YFe2Ge2 (I4/mmm) | DFT-r2SCAN | rms vibrational amplitude of yttrium along a single axis at T = 298 K: 0.076 Å | rms vibrational amplitude of iron along a single axis at T = 298 K: 0.081 Å | rms vibrational amplitude of germanium along a single axis at T = 298 K: 0.077 Å
Sr₂CaSe₃ (P3̄m1, trigonal) | r2SCAN+rVV10 (remark: without LO-TO splitting) | ω_max(Γ): 235 cm⁻¹
Ho₂O₂S (P3̄m1, trigonal) | DFT-r2SCAN | upper limit of the phonon spectrum: 565 cm⁻¹ | highest longitudinal-optic mode frequency at the Brillouin zone centre: 564 cm⁻¹ | phonon band center: 277 cm⁻¹ | Θ_D from the first moment of the phonon DOS: 532 K | maximum phonon gap width Δω_max: 0 cm⁻¹ | energy of zero-point lattice vibrations: 51.6 meV per atom
Sr₃MgPtO₆ (R3̄c, rhombohedral), at 600 K | DFT-r2SCAN | frequency ω at which the normalized cumulative κ_L reaches 50%: 71 cm⁻¹ | frequency ω at which the normalized cumulative κ_L reaches 90%: 197 cm⁻¹